First-principles data

1. F_O in a-InGaZnO₄, E_F at the CBM, chemical potentials referenced to ½F₂ and ½O₂: r2SCAN (remark: a learned potential made the glass; not checked against measurements; some sites trap no further electrons) standard deviation of the formation energy over sites, charge state +1 0.31 eV
2. interstitial hydrogen in amorphous indium gallium zinc oxide (In:Ga:Zn = 1:3:6), Fermi energy at E_C, chemical potential set by ½H₂: HSE06 (relaxed in HSE06) (remark: a learned potential made the glass; not checked against measurements) standard deviation of the formation energy over sites, charge state +1 0.22 eV, site-to-site standard deviation of the defect formation energy (q = -1, hydride only for q = -1) 0.33 eV
3. nitrogen substituting for oxygen in amorphous indium gallium zinc oxide (In:Ga:Zn = 1:2:1), E_F at the CBM, chemical potentials referenced to ½N₂ and ½O₂: DD-PBE0 (remark: a learned potential made the glass; not checked against measurements, and a related check on crystals missed; a single hole may be bound too weakly) standard deviation of the formation energy over sites, charge state 0 0.20 eV
4. nitrogen substituting for oxygen in amorphous indium gallium zinc oxide (In:Ga:Zn = 5:1:3), E_F at the CBM, chemical potentials referenced to ½N₂ and ½O₂: HSE06 (relaxed in HSE06) (remark: a learned potential made the glass; not checked against measurements, and a related check on crystals missed) standard deviation of the formation energy over sites, charge state +1 0.36 eV, standard deviation of the formation energy over sites, charge state 0 0.24 eV, standard deviation of the formation energy over sites, charge state -1 0.41 eV